First-principles data

DFT-r2SCAN gives a (10-10) surface slab of YZn2Ga (about 7 Å thick, orientation given in the ordered crystal's axes, with gadolinium in place of the outermost yttrium) a magnetic moment of 0.9 μB per atom.

MS0 gives Ge substituting for Si in YPt2Si (Pnma) (1 in 8) (remark: doubtful: it includes the strain energy of another functional's geometry) a substitution energy of 0.2 eV.

DFT (LDA) gives Se substituting for Ga in Ga2S2Te (I41md) (1 in 12) a net spin moment of the cell of 0.965 μB and a largest spin moment on one atom of 0.179 μB.

DFT-HSE06 gives In4GaScN6 (Pmm2) an energy of mixing from Ga5ScN6 and In5ScN6 in the Pmm2 structure of 13.94 meV/atom.

DFT-r2SCAN gives Hf6CoP2 (P31m) a density of states within about 0.4 eV of the Fermi level of 0.654 states/eV per atom.

HSEsol predicts that LiLuTe2(11-20) (P-3m1) (thickness t = 6.3 Å) has a calculated band gap of 2.1 eV.

DFT-HSE06 predicts that Y2MnGa3(10-10) (P6_3/mmc) (thickness t = 4.8 Å) (remark: doubtful: it includes the strain energy of another functional's geometry) has a surface energy of 1.1 J/m².

DFT-r2SCAN gives CaRhSb2(101) (P4/nmm) (thickness t = 7.9 Å) (remark: doubtful) a density of states within about 0.2 eV of the Fermi level of 0.230 states/eV per atom.

MS-B86bl gives Si8P7N (Cm) an onset of strong absorption (10 per μm) of 1.824 eV, a reflectance at 589 nm of 36.67 %, a refractive index at 589 nm of 3.899, an extinction coefficient at 589 nm of 0.791, a refractive index at 193 nm of 1.753 and an extinction coefficient at 193 nm of 2.703.

BEEF-vdW predicts that a neutral Ge-on-Co antisite in Co2GaGe (Fm-3m) (32-atom cell) has a density of states within about 0.4 eV of the Fermi level of 0.530 states/eV per atom, a spin polarisation near the Fermi level of -9.67 %, a net spin moment of the cell of 9.219 μB and a largest spin moment on one atom of 0.699 μB.

DFT-PBEsol predicts that Zn substituting for Al (site 4 of 6) in Co7Al12 (P-1) (1 in 24) has a density of states within about 0.4 eV of the Fermi level of 0.620 states/eV per atom, a spin polarisation near the Fermi level of -4.55 %, a net spin moment of the cell of 0.831 μB and a largest spin moment on one atom of 0.246 μB.

vdW-DF3-opt2 predicts that a neutral Ge vacancy (site 3 of 4) in CoNi3Ge4 (Pm) (32-atom cell) has a density of states within about 0.4 eV of the Fermi level of 0.460 states/eV per atom.

DFT-r2SCAN gives MnRh3Pt(010) (P2_1/m) (thickness t = 7.6 Å) (remark: not the ground state; doubtful) a work function of 4.9 eV.

DFT-r2SCAN predicts that Y3Cu(110) (P4/mmm) (thickness t = 4.9 Å) has a work function of 2.8 eV.

DFT-HSE06 predicts that the (001) surface of BeTl2GeTe4 (I-42m) (13.1 Å film) has a calculated smallest direct gap of 0.835 eV.

DFT-r2SCAN predicts that ZrTiI5Br (Cm) (remark: doubtful: it includes the strain energy of another functional's geometry) has an energy of mixing from Zr2I5Br and Ti2I5Br in the Amm2 structure of -13.14 meV/atom.

SCAN+rVV10 predicts that MgY2Te4 (C2/m) has a hole mass (harmonic mean over directions) of 0.387 m_e.

DFT-HSE06 gives Tl2Sn2S3 (C2/c) a calculated widest gap near the Fermi level of 1.276 eV and a calculated gap between filled and empty levels of 1.276 eV.

SevenNet-0 (machine-learned potential) predicts that a molybdenum substitutional on tungsten (Mo_W) in orthorhombic W2C (1 of 16 replaced) has a substitution energy of -0.2 eV.

AM05 predicts that Ta4Cr3 (Cmmm) has a density of states within about 0.4 eV of the Fermi level of 0.865 states/eV per atom.

DFT-PBEsol gives UTi2O6 (C2/m) a magnetic moment of 0.2 μB per atom.

DFT-r2SCAN predicts that a zinc substitutional on manganese (Zn_Mn) (10-fold site) in MnRhBi3 (C2/m) (1 of 6 replaced) has a density of states within about 0.4 eV of the Fermi level of 0.438 states/eV per atom, a spin polarisation near the Fermi level of 0.24 %, a net spin moment of the cell of 20.63 μB and a largest spin moment on one atom of 4.337 μB.

DFT-PBEsol predicts that a zirconium substitutional on lanthanum (Zr_La) in LaVO3 (R-3c) (1 of 6 replaced) (remark: not the ground state; doubtful) has a density of states within about 0.4 eV of the Fermi level of 0.450 states/eV per atom, a spin polarisation near the Fermi level of 83.34 %, a net spin moment of the cell of 13 μB and a largest spin moment on one atom of 1.592 μB.

DD-r2SCANH gives neutral arsenic on the aluminum site (As_Al) (site 2 of 2) in Ga6Al2P3As5 (Pm) (32 atoms per supercell) a calculated widest gap near the Fermi level of 0.506 eV and a calculated gap between filled and empty levels of 0.506 eV.